DFT results

formula  space group  method  result
hexagonal CsPaO<sub>3</sub>  #194  r2SCAN+rVV10  formation enthalpy -3.27 eV/atom
Ge(111) with mixed Cl/N/NC termination (1/3 ML each)  -  Ours   (r2SCAN)  ionisation potential 7.00 eV; electron affinity energy 6.65 eV
wolframite-type scandium orthoniobate  #13  r2SCAN  calculated density 4.80 g/cm3; energy relative to the most stable decomposition products -54 meV atom⁻¹; E<sub>coh</sub> 6.98 eV/atom
rhombohedral ordered Mg<sub>0.5</sub>Cd<sub>0.5</sub>Te  #160  r2SCAN  magnetization M 0.00 Bohr magnetons per atom
tetragonal BaLa<sub>2</sub>Sc<sub>2</sub>O<sub>7</sub>  #136  NEVPT2  ⁴A2→⁴T2 transition energy of Cr³⁺ 2.07 eV; Cr³⁺ ⁴T1(F) band energy 3.10 eV
Ga3AlO6  Pna21  r2SCAN  calculated density 5.59 g/cm3; energy relative to the most stable decomposition products 16 meV atom⁻¹; E<sub>coh</sub> 5.26 eV/atom
orthorhombic Cs<sub>2</sub>Li<sub>3</sub>InO<sub>4</sub>  #72  evGW0  calculated band gap E<sub>g</sub> 5.62 eV
rhombohedral LaInS<sub>2</sub>  #166  PBE  calculated density 4.51 g/cm3; energy relative to the most stable decomposition products 71 meV atom⁻¹; E<sub>coh</sub> 4.61 eV/atom